B₅N₃PAs (space group Imm2, No. 44), at 8 GPa by GW (G0W0@HSE06) -> calculated direct band gap 1.512 eV
Cd₂Hg₂STe₃ (space group R3m, No. 160) by Stillinger-Weber (force field) -> VRH shear modulus G 19.12 GPa, modulus of elasticity (Hill average) 50.55 GPa, C11 76.07 GPa, C12 35.70 GPa, C13 31.31 GPa, C33 77.05 GPa
Mg₂Zn₂Se₃Te (space group Pm, No. 6) by GGA-PBEsol -> volume per atom 25.7 Å^3/atom
Zr₄RuAlN₂ (space group P6̄m2, No. 187) by PET-MAD-S 1.6 (machine-learned potential) (remark: without LO-TO splitting) -> highest Γ-point phonon frequency 476 cm-1
InGaSe₂Te (space group Cm, No. 8), -0.75% biaxial strain in the (001) plane by optPBE-vdW -> frequency of the lowest Γ-point optical mode (negative values denote imaginary frequencies) 11.55 cm-1
La₂PdNiSb₂ (space group P6̄m2, No. 187) by GAM (remark: doubtful: it relaxed to a cell whose proportions differ from the given one's by over 8%) -> density of electronic states g(E) within roughly 0.2 eV on either side of the Fermi level 0.389 states/eV per atom
Bi₂Te₅ (space group C2/m, No. 12) by SCAN0 (remark: doubtful) -> calculated electronic band gap 1.23 eV
KScO₂ (space group P4/nmm, No. 129) by GGA-PBEsol -> volume per atom 16.3 Å^3/atom
ZnMoPt₆ (space group P4/mmm, No. 123), on the lattice of MgMoPt6 by r²SCAN -> ab-plane electron-phonon resistivity at room temperature 26.54 μΩ cm, ρ_ph(300 K) along c 65.01 μΩ cm, λ 0.318, mean free path of electrons at room temperature 5.496 nm
Mo₁₀AlSn (space group C2/m, No. 12) by r²SCAN -> mean Al–neighbor distance (14 nearest neighbors) 2.928 Å, mean Sn–neighbor distance (14 nearest neighbors) 2.941 Å
MgZnSi (space group F4̄3m, No. 216) by AM05 -> density of electronic states g(E) within roughly 0.2 eV on either side of the Fermi level 0.175 states/eV per atom, mean magnitude of the group velocity on the Fermi surface 7.553 10⁵ m/s
Zr₂Pd₄ZnAl (space group P3̄m1, No. 164) by HSEsol -> calculated electronic band gap 0.00 eV
AlB2P2As (space group I-4m2) by GGA-PBEsol -> volume per atom 15.0 Å^3/atom
Ba₂AgO₂Br (space group R3̄m, No. 166) by r2SCANh -> calculated direct band gap 3.793 eV
Si₅C (space group Imm2, No. 44), at 6 GPa by r²SCAN -> volume per atom 15.6 Å^3/atom
ilmenite-type magnesium metastannate by r²SCAN -> C44 78.32 GPa, highest phonon frequency at q = 0 for the cell used in the calculation 641.0 cm-1, Poisson's ratio (Voigt–Reuss–Hill average) 0.275, aggregate compressional wave velocity V_P 7.015 km/s, transverse wave speed c_T in a polycrystalline solid 3.908 km/s, θ_D from elastic constants 577.7 K
BaSrHf3O8 (space group Cm) by vdW-DF-cx (remark: doubtful: it includes the strain energy of another functional's geometry) -> E_f -3.54 eV/atom
V₅Sn (space group Cmmm, No. 65) by PET-MAD-S 1.6 (machine-learned potential) -> volume per atom 14.5 Å^3/atom
AgAuIn₂Se₄ (space group I4̄, No. 82) by r²SCAN -> E_f -0.46 eV/atom
BaMgAg (space group P4/nmm) by r²SCAN -> density of electronic states g(E) within roughly 0.2 eV on either side of the Fermi level 0.793 states/eV per atom
copper(I) nitrate (CuNO₃) (space group R3̄c, No. 167) by PBEsol+U (remark: doubtful) -> m_e* 2.22 m_0
AgGeP (space group R3m, No. 160) by GGA-PBEsol (remark: without LO-TO splitting) -> highest Γ-point phonon frequency 327 cm-1
LiNbO3-type magnesium titanate, -1.5% uniaxial strain along [0001], other dimensions held by GGA-PBEsol -> calculated electronic band gap 3.44 eV [observed: unstrained MgTiO3 (R-3): band gap 3.7 eV (298 K)]
ordered MgSe₀.₇₅Te₀.₂₅ (space group R3m, No. 160) by WC (remark: doubtful: it includes the strain energy of another functional's geometry) -> E_f -1.11 eV/atom
V₃MoO₆ (space group R3, No. 146) by GGA-PBEsol -> volume per atom 9.6 Å^3/atom
aluminium monoxide (AlO) (space group I4/mmm, No. 139) by DFT-LDA -> volume per atom 12.5 Å^3/atom
TiTaHfAl₅ (space group P4/mmm, No. 123) by PET-OMat-S (machine-learned potential) -> bulk modulus 114 GPa
TaW2Mo2C5 (space group P3m1) by PBEsol+DMFT -> calculated electronic band gap 0.00 eV
ordered SnS₀.₂₅Se₀.₇₅ (space group R3̄m, No. 166), -3.6% uniaxial strain along [1-100] by OFR2 -> volume per atom 25.4 Å^3/atom
wurtzite beryllium oxide (space group P6₃mc, No. 186) by MACE-MPA-0 (machine-learned potential) -> energy difference ΔE with respect to the zincblende phase 11.08 meV per atom
SrMg₄Sc (space group F4̄3m, No. 216), +0.8% uniaxial strain along [110] by PET-OMat-S (machine-learned potential) -> strain energy 0.222 meV per atom, longitudinal stress in uniaxial tension (+) or compression (−) 0.312 GPa
Sc₅AlN₆ (space group P2/m, No. 10) by r²SCAN -> a 5.437 Å, unit-cell parameter b 3.133 Å, c-axis length 7.672 Å, crystal density 4.266 g/cm³, average nearest-neighbour interatomic distance 2.193 Å, cell angle beta (conventional cell) 90.26 deg